Calculated properties

Compound & Symmetry & System & Functional & Remark & Result \\
\hline
Al$_{2}$Cu$_{2}$Ni & R3m, #160 & cell parameters taken from AgCu$_{2}$Al$_{2}$ & PBEsol & - & resistivity times mean free path, ρλ (along c) 12.86 10⁻¹⁶ Ω m² \\
Nb$_{2}$HfCN$_{2}$ & P$\bar{3}$m1, #164 & - & PBEsol & - & resistivity times mean free path, ρλ (along c) 8.324 10⁻¹⁶ Ω m² \\
ThCr2Si2-type Ir$_{2}$LaSi$_{2}$ & - & - & PBEsol & - & resistivity times mean free path, ρλ (along c) 11.04 10⁻¹⁶ Ω m² \\
Co$_{2}$SrGe$_{2}$ & I4/mmm, #139 & cell parameters taken from LaCo$_{2}$Ge$_{2}$ & PBEsol & - & resistivity times mean free path, ρλ (along c) 16.07 10⁻¹⁶ Ω m² \\
CaRh2P2 & I4/mmm & - & PBE & - & resistivity times mean free path, ρλ (along c) 13.99 10⁻¹⁶ Ω m² \\
alpha-ditantalum carbide & - & - & PBE & - & resistivity times mean free path, ρλ (along c) 19.92 10⁻¹⁶ Ω m² \\
Cu$_{2}$CaGe$_{2}$ & I4/mmm, #139 & cell parameters taken from CaCu$_{2}$Si$_{2}$ & PBEsol & - & resistivity times mean free path, ρλ (along c) 9.059 10⁻¹⁶ Ω m² \\
HfCo$_{2}$Si$_{2}$ & I4/mmm, #139 & - & PBE & - & resistivity times mean free path, ρλ (along c) 8.271 10⁻¹⁶ Ω m² \\
PtTe2 & P-3m1 & - & rev-vdW-DF2 & - & resistivity times mean free path, ρλ (along c) 17.51 10⁻¹⁶ Ω m² \\
hexagonal WC & P-6m2 & at 12 GPa & PBE & - & resistivity times mean free path, ρλ (along c) 28.41 10⁻¹⁶ Ω m² \\
RhPtAl2 & P4/mmm & - & PBEsol & - & resistivity times mean free path, ρλ (along c) 24.03 10⁻¹⁶ Ω m² \\
AlB2-type hafnium diboride & P6/mmm, #191 & - & PBEsol & - & resistivity times mean free path, ρλ (along c) 22.94 10⁻¹⁶ Ω m² \\
rhombohedral Sb & R-3m & at 1.5 GPa & PBE & doubtful: the k-mesh, or the interpolation on it, may be too coarse & resistivity times mean free path, ρλ (along c) 91.19 10⁻¹⁶ Ω m² \\
AlAg & R$\bar{3}$m, #166 & - & WC & - & resistivity times mean free path, ρλ (along c) 11.89 10⁻¹⁶ Ω m² \\
NiAs-type chromium monoantimonide & - & spin-restricted & PBEsol & - & resistivity times mean free path, ρλ (along c) 7.160 10⁻¹⁶ Ω m²; energy relative to the ferromagnetic start 269.6 meV per Cr atom \\
WNbS$_{3}$Se & P3m1, #156 & - & PBE+D3(BJ) & - & resistivity times mean free path, ρλ (along c) 126.8 10⁻¹⁶ Ω m² \\
Al$_{2}$Ni$_{2}$Co & I4/mmm, #139 & - & PBE & - & resistivity times mean free path, ρλ (along c) 13.30 10⁻¹⁶ Ω m² \\
MoNbSe$_{4}$ & P$\bar{6}$m2, #187 & - & PBE+D3(BJ) & - & resistivity times mean free path, ρλ (along c) 177.4 10⁻¹⁶ Ω m² \\
Ru$_{2}$CuTi & R3m, #160 & - & PBEsol & - & resistivity times mean free path, ρλ (along c) 12.23 10⁻¹⁶ Ω m² \\
Cu$_{2}$NiAg & P4mm, #99 & cell parameters taken from CoNiCu$_{2}$ & PBEsol & - & resistivity times mean free path, ρλ (along c) 8.565 10⁻¹⁶ Ω m² \\
W$_{2}$VCN$_{2}$ & P3m1, #156 & - & PBEsol & - & resistivity times mean free path, ρλ (along c) 12.77 10⁻¹⁶ Ω m² \\
CoWGe$_{2}$Si$_{2}$ & P4/mmm, #123 & - & PBEsol & - & resistivity times mean free path, ρλ (along c) 22.06 10⁻¹⁶ Ω m²; shear modulus (Hill average) 102.2 GPa; Young's modulus (Hill average) 259.3 GPa; elastic constant C11 324.1 GPa; elastic constant C12 129.4 GPa; elastic constant C13 105.1 GPa \\
Pd$_{2}$Lu & I4/mmm, #139 & - & PBE & - & resistivity times mean free path, ρλ (along c) 10.65 10⁻¹⁶ Ω m² \\
CdTl & P4/mmm, #123 & - & PBEsol & - & resistivity times mean free path, ρλ (along c) 7.828 10⁻¹⁶ Ω m² \\